First-principles data

At the r²SCAN+rVV10 level, orthorhombic Ni₃B(011)/hexagonal Ru(101̄1), lattice match 2 shows a W_sep of 4.77 J m⁻², a d_min (film–substrate) of 2.19 Å and a Φ(Ni₃B) − Φ(Ru) of -0.130 eV.
At the r²SCAN+rVV10 level, C2/m Ga4GeO8(001) on Pnnm FeAs2(101), fit 3 shows a W_sep of 1.08 J m⁻², a d_min (film–substrate) of 1.88 Å and an interface dipole of 0.603 eV.
At the r²SCAN+rVV10 level, bct In(001)/hexagonal MoP(101̄0), lattice match 4 shows a W_sep of 1.35 J m⁻², a d_min (film–substrate) of 2.68 Å and a Φ(In) − Φ(MoP) of -1.51 eV.
According to r²SCAN+rVV10, cubic RbHgF₃(110)/cubic perovskite RbCaF₃(110), lattice match 2 has a W_sep of 1.08 J m⁻², a d_min (film–substrate) of 2.22 Å and an interface dipole of 0.204 eV.
According to r²SCAN+rVV10, ilmenite-type CaSnO₃(0001)/hexagonal WSe₂(0001) has a W_sep of 0.457 J m⁻², a d_min (film–substrate) of 3.19 Å and an interface dipole of -0.590 eV.
At the r²SCAN+rVV10 level, cubic ScPd₃(111)/hexagonal Zr(0001) shows a W_sep of 4.09 J m⁻², a d_min (film–substrate) of 2.76 Å and a Φ(ScPd₃) − Φ(Zr) of 0.132 eV.
According to r²SCAN+rVV10, cubic BeS(110)/monoclinic BiVO₄(110) has a W_sep of 0.625 J m⁻², a d_min (film–substrate) of 1.59 Å and an interface dipole of 1.15 eV.
According to r²SCAN+rVV10, cubic CoAl(110)/hexagonal Pt₂Ge(101̄0) has a W_sep of 3.57 J m⁻², a d_min (film–substrate) of 2.36 Å and a Φ(CoAl) − Φ(Pt₂Ge) of -0.108 eV.
According to r²SCAN+rVV10, orthorhombic Pd₃B(010)/tetragonal Mo₂B(101), lattice match 2 has a W_sep of 3.86 J m⁻², a d_min (film–substrate) of 2.18 Å and a Φ(Pd₃B) − Φ(Mo₂B) of 0.272 eV.
According to r²SCAN+rVV10, 3C-Ag(100)/monoclinic La₂SiO₅(010), lattice match 3 (remark: this method failed a lab check: work of separation) has a W_sep of 0.697 J m⁻².
At the r²SCAN+rVV10 level, hexagonal Pt₂B(0001)/B1 MgO(100), lattice match 2 (remark: this method failed a lab check: work of separation) shows a W_sep of 0.878 J m⁻².
At the r²SCAN+rVV10 level, rhombohedral RbLaSe₂(0001)/trigonal CaI₂(0001) shows a W_sep of 0.148 J m⁻², a d_min (film–substrate) of 3.82 Å and an interface dipole of -0.477 eV.
At the r²SCAN+rVV10 level, hexagonal MoS₂(0001)/tetragonal ZnSnAs₂(110) shows a W_sep of 0.254 J m⁻², a d_min (film–substrate) of 3.23 Å and an interface dipole of 0.127 eV.
According to r²SCAN+rVV10, P4mm PbTiO3(210) on I4/mmm Ba2ZnN2(001) has a W_sep of 2.05 J m⁻², a d_min (film–substrate) of 1.84 Å and an interface dipole of 1.61 eV.
According to r²SCAN+rVV10, InSe(0001) [P6̄m2]/tetragonal BaTiO₃(100) has a W_sep of 0.336 J m⁻², a d_min (film–substrate) of 3.07 Å and an interface dipole of -0.238 eV.
According to r²SCAN+rVV10, Fm-3m HoTe(100) on Cmcm TaB(010) has a W_sep of 2.40 J m⁻², a d_min (film–substrate) of 2.75 Å and a Φ(HoTe) − Φ(TaB) of -1.13 eV.
According to r²SCAN+rVV10, GaSe(0001) [P6₃/mmc]/tetragonal SnO₂(100) has a W_sep of 0.324 J m⁻², a d_min (film–substrate) of 3.09 Å and an interface dipole of -0.804 eV.
According to r²SCAN+rVV10, P63/mmc C(0001) on C2/m NbSb2(20-1) has a W_sep of 0.346 J m⁻², a d_min (film–substrate) of 3.59 Å and a Φ(C) − Φ(NbSb₂) of -0.651 eV.
According to r²SCAN+rVV10, hexagonal Ti(0001)/Cu3Au-type NbIr₃(100), lattice match 3 has a W_sep of 6.58 J m⁻², a d_min (film–substrate) of 2.45 Å and a Φ(Ti) − Φ(NbIr₃) of -0.392 eV.
At the r²SCAN+rVV10 level, monoclinic CuNbO₃(110)/cubic GaSb(110) shows a W_sep of 0.700 J m⁻², a d_min (film–substrate) of 1.93 Å and an interface dipole of 0.616 eV.
At the r²SCAN+rVV10 level, Fm-3m MgO(100) on P63/mmc MgMoN2(10-12) shows a W_sep of 1.07 J m⁻², a d_min (film–substrate) of 2.15 Å and an interface dipole of -1.71 eV.
At the r²SCAN+rVV10 level, I4/mmm Y2BiO2(101) on Pmc21 AlGaN2(100) [wurtzite (11-20)] (remark: this method failed a lab check: work of separation) shows a W_sep of 1.78 J m⁻².
According to r²SCAN+rVV10, R-3 Mo3Te4(10-11) on Fm-3m HfN(100) has a W_sep of 1.58 J m⁻², a d_min (film–substrate) of 2.76 Å and a Φ(Mo₃Te₄) − Φ(HfN) of 2.91 eV.
According to r²SCAN+rVV10, P6222 TaGe2(10-11) on P2/c YTaO4(001) (remark: this method failed a lab check: work of separation) has a W_sep of 1.26 J m⁻².
According to r²SCAN+rVV10, R-3m RbHoO2(0001) on I4/mmm Ba2SnO4(001) has a W_sep of 0.218 J m⁻², a d_min (film–substrate) of 3.22 Å and an interface dipole of 0.0795 eV.
At the r²SCAN+rVV10 level, cubic TiIr₃(100)/cubic TiN(100) shows a W_sep of 2.86 J m⁻², a d_min (film–substrate) of 2.25 Å and a Φ(TiIr₃) − Φ(TiN) of 2.32 eV.
At the r²SCAN+rVV10 level, tetragonal SnO₂(100)/cubic ZnSe(110) shows a W_sep of 0.555 J m⁻², a d_min (film–substrate) of 1.99 Å and an interface dipole of 0.671 eV.
According to r²SCAN+rVV10, rock-salt NbN(100)/CuAu-type NbIr(110) has a W_sep of 3.44 J m⁻², a d_min (film–substrate) of 2.09 Å and a Φ(NbN) − Φ(NbIr) of -1.51 eV.
At the r²SCAN+rVV10 level, P42/mnm IrO2(110) on Cmmm Nb5B6(010) shows a W_sep of 5.41 J m⁻², a d_min (film–substrate) of 2.13 Å and a Φ(IrO₂) − Φ(Nb₅B₆) of 2.05 eV.
According to r²SCAN+rVV10, cubic CoGa(111)/hexagonal MnTe(0001) (remark: this method failed a lab check: work of separation) has a W_sep of 2.90 J m⁻².
According to r²SCAN+rVV10, tetragonal BaWO₄(101)/monoclinic Bi₂O₃(010) has a W_sep of 0.759 J m⁻², a d_min (film–substrate) of 2.59 Å and an interface dipole of -0.526 eV.
According to r²SCAN+rVV10, cubic MnO(100)/orthorhombic RbO(001) has a W_sep of 0.192 J m⁻², a d_min (film–substrate) of 3.57 Å and an interface dipole of 0.814 eV.